Relaxed structures from a DFT study of the recoil ejection of GeH2 from the surface of Si0.5Ge0.5(100)-(2×1), with one H on each dimer atom, then modified (added HF: 1.6 per nm²)

They can include metastable forms, forms that only their symmetry keeps from distorting, and reference structures, such as a clean host or a free molecule. Many lattices were held, and may come from another functional. Learned potentials proposed many of the starting structures, and made any amorphous part.

A slab (2 F, 28 Ge, 26 H and 28 Si atoms), relaxed in r2SCAN with the first 32 atoms held:
84
Lattice="11.0667 0 0 0 11.0667 0 0 0 24.6" pbc="T T F"
H 3.598 0.842 2.015
H 9.121 0.841 2.006
H 4.704 1.916 2.021
H 10.257 1.954 2.036
H 0.807 3.582 2.037
H 6.372 3.599 2.017
H 1.93 4.685 2.029
H 7.483 4.721 2.046
H 9.133 6.326 2.044
H 3.584 6.371 2
H 4.724 7.489 2.036
H 10.237 7.505 2.044
H 0.831 9.102 2.049
H 6.342 9.119 2.042
H 1.928 10.234 2.017
H 7.467 10.225 2.018
Ge 2.767 0 2.959
Ge 8.3 0 2.959
Si 0 2.767 2.959
Ge 5.533 2.767 2.959
Ge 2.767 5.533 2.959
Si 8.3 5.533 2.959
Si 0 8.3 2.959
Si 5.533 8.3 2.959
Si 1.383 1.383 4.343
Ge 6.917 1.383 4.343
Si 4.15 4.15 4.343
Ge 9.683 4.15 4.343
Si 1.383 6.917 4.343
Si 6.917 6.917 4.343
Ge 4.15 9.683 4.343
Ge 9.683 9.683 4.343
Si 2.727 2.789 5.673
Si 0.051 5.528 5.701
Ge 5.541 5.517 5.718
Si 8.278 8.29 5.683
Si 5.533 11.048 5.72
Ge 0.015 0.044 5.765
Ge 8.311 2.75 5.786
Ge 2.748 8.301 5.75
Ge 4.085 1.351 7.038
Ge 9.696 6.925 7.033
Si 1.367 4.124 7.091
Si 6.906 4.143 7.104
Si 1.425 9.739 7.112
Ge 6.915 9.659 7.126
Si 9.71 1.403 7.185
Ge 4.166 6.917 7.181
Ge 5.486 2.734 8.434
Si 8.276 5.543 8.362
Ge 0.035 8.377 8.442
Si 0.009 2.783 8.507
Ge 2.735 5.485 8.549
Si 2.757 11.064 8.515
Si 5.576 8.275 8.579
Ge 8.349 11.051 8.572
Si 1.357 1.374 9.847
Ge 9.638 4.238 9.839
Si 6.997 6.835 9.846
Si 4.147 9.672 9.844
Ge 6.898 1.43 9.927
Ge 1.325 6.938 9.925
Si 9.738 9.638 9.93
Ge 4.193 4.115 9.965
Si 6.066 5.084 11.116
Si 10.534 6.045 11.125
Ge 8.805 7.774 11.132
Si 10.964 0.113 11.193
Ge 7.789 3.337 11.168
Si 5.591 10.952 11.163
Ge 2.548 2.887 11.275
Ge 2.913 8.197 11.266
H 1.51 3.963 11.671
H 9.994 1.069 11.799
H 3.921 7.183 11.849
F 6.588 9.923 11.901
H 0.646 10.544 12.307
F 4.825 0.596 12.382
H 2.252 8.93 12.443
H 5.748 5.478 12.516
H 10.853 5.65 12.526
H 3.067 2.258 12.57
H 8.196 2.989 12.614
H 8.413 8.09 12.585
